Simulation summary

We ran OFR2 on gamma-Nb4N3 (I4/mmm) and found that its DOS within ~0.4 eV of EF is 0.396 states/eV per atom. When monoclinic ordered WSe0.25S0.5Te1.25 (Cm) is calculated with rev-vdW-DF2, the enthalpy of formation is -0.31 eV atom⁻¹. We ran r2SCAN on the Ge_Ga defect in hexagonal Y2IrGa3 (P6_3/mmc) (1 in 18) and found that its a-axis length is 5.479 Å, its lattice parameter c is 8.578 Å, its mean dopant-site bond length (CN = 12) is 2.950 Å and its ΔV_atom/V_atom is 0.053 %. We ran HSE06 on the neutral V_Al defect (next to 4 Co, 3 Cu and 1 Ru) in rhombohedral RuCo2CuAl4 (R-3m) (32-atom cell) and found that its DOS within ~0.4 eV of EF is 0.391 states/eV per atom. When a (11-20) slab of hexagonal NaBeP (P6_3/mmc) (3.7 Å film) is calculated with r2SCAN, the EA is 1.84 eV. When monoclinic WPd3Au (Cm) is calculated with r2SCAN, the calculated density is 15.19 g/cm3, the mean NN distance is 2.727 Å, the a-axis length is 8.816 Å, the b lattice parameter is 3.889 Å, the lattice parameter c is 6.260 Å and the conventional unit cell angle β is 134.5 degrees. When trigonal ordered Zr0.25Ti0.75Pd3 (P-3m1) is calculated with SevenNet-l3i5 (machine-learned potential), the polycrystalline shear modulus in the Voigt-Reuss-Hill approximation is 50.90 GPa, the E_VRH is 139.3 GPa, the maximum phonon frequency at Γ (simulation cell) is 236.3 1/cm, the energy relative to the composition-weighted average of TiPd3 and ZrPd3 in their P63/mmc forms is 8.720 meV per atom, the Poisson's ratio νH in the Hill approximation is 0.368 and the polycrystalline longitudinal elastic wave velocity vl is 4.913 km/s. We ran OFR2 on the Sb_Ta defect (13-fold site) in tetragonal Ta2Se (P4/nmm) (12.5% Sb) (remark: doubtful: the average over energy may be far from the value at the Fermi level itself, and can even change the other way) and found that its DOS within ~0.4 eV of EF is 0.520 states/eV per atom. When the neutral V_Sr defect in cubic SrAu4Sb (F-43m) (24-atom cell) is calculated with PBEsol, the DOS within ~0.4 eV of EF is 0.396 states/eV per atom. When Co substituting for Si in Hf5Si3 (P63/mcm) (1 in 12) is calculated with PBEsol, the DOS within ~0.4 eV of EF is 0.596 states/eV per atom. We ran PBEsol on a (100) slab of tetragonal ScMn2Al5 (I4/mmm) (9.8 Å film) and found that its work function φ is 4.35 eV. We ran PBEsol on a (001) slab of monoclinic AgGaOS (P2_1/c) (14.6 Å film) and found that its VBM depth below vacuum is 6.08 eV. We ran PBEsol on orthorhombic RuRhPtAl3 (Amm2) and found that its θD from elastic constants is 471.0 K. We ran optB86b-vdW+SOC on a (001) slab of tetragonal Np2Se5 (P4_2/nmc) (5.2 Å film) (remark: doubtful: the k-mesh, or the interpolation on it, may be too coarse) and found that its magnetic moment is 0.93 μB/atom. We ran PBEsol on a (110) slab of tetragonal ordered Mg0.5Zn2.5Hf2 (P4/mmm) (9.1 Å film) and found that its work function φ is 4.23 eV. When triclinic ordered Hf0.25Zr0.5Ti0.25S2 (P1) is calculated with HSE06+D3(BJ), the computed widest band gap in the vicinity of the Fermi level is 0.996 eV and the computed electronic gap between occupied and empty levels is 0.996 eV.